DFT results

monoclinic MgCrO4 (C2/m, No. 12) | HSE06 | computed band gap: 3.78 eV